DFT results

compound & case & functional & remark & ¹⁷O quadrupolar coupling constant C_Q [MHz] & η$_Q$ \\
\hline
low-density amorphous InGaZnO$_4$ (4.75 g/cm³) & O atom (bonded to 2 In and 1 Ga; 3.52 Å from the defect) at an O vacancy holding one H (charge -1; as H on metal; the missing O was bonded to 3 In; nearest metals In at 2.0 Å, In at 2.6 Å, In at 2.9 Å, Zn at 3.1 Å and In at 3.6 Å) & DFT (r2SCAN) & such values missed their lab check; a learned potential made the glass; metals trap two of the electrons, and in HSE06 such forms are almost never as stable as charge +1 & -4.23 & 0.77 \\